[r2SCAN] V₅Mo₃ (space group Cmmm): λ_e-ph = 0.597, electron mean free path at 300 K = 4.636 nm
[r2SCAN] ordered Zr₁.₅Ti₀.₅N (space group Amm2): λ_e-ph = 0.448, electron mean free path at 300 K = 4.531 nm